Calculated properties

With HSE06 on r²SCAN+rVV10 geometries, we obtain for wurtzite ZnS with 16.7% Cd on the cation sublattice (zero stress, single Zn$_{40}$Cd$_8$S$_{48}$ SQS, lowest-energy unconstrained switching path found, 48 f.u. reversed) a calculated energy band gap (at the transition state) of 3.17 eV.

Calculations on the band of the rock of CH3 bonded to Si (mixed with the symmetric Si-C stretch of CH3 bonded to Si; Si-O stretch of O bonded to C and Si; the 2nd highest in wavenumber of 3 such; 2 modes per cell) at the reacting site after the step O-H* + SiMe3(OMe) → O-SiMe2(OMe)* + CH4 on α-cristobalite SiO2(101) with 4.9 single silanols per nm² (1.6 nm² cell) with rev-vdW-DF2 (remark: not checked against measurements; the product may have lower forms) yield an integrated IR absorption intensity per cell, polarised along the surface normal of 6.5 km/mol.

Calculations on NaTaO$_3$ perovskite (+2% biaxial strain in the (001) film plane, Amm2 symmetry, axes of the pseudocubic cell with a ≤ b) with DFT (LDA) (remark: not checked against measurements; its symmetry isn't settled) yield a cell length a of 3.923 Å, a b of 3.923 Å, a c-axis length of 3.818 Å, a V/Z of 58.78 Å^3 and an average bond angle at the anions bridging octahedra of 158.6 degrees.

Calculations on an ordered monolayer of the carboxylic acid C13H26O2 (R-COOH → RCOO* + ½ H2, R = dodecyl) on clean aluminum (111) surface (surface density 3.63 molecules per nm², 1 in each cell) with rev-vdW-DF2 yield a count of tail torsion angles in the gauche state of 0 per cell, an average number of bonds formed with the substrate of 2 per molecule and an average O–Al bond length (molecule–surface) of 1.92 Å.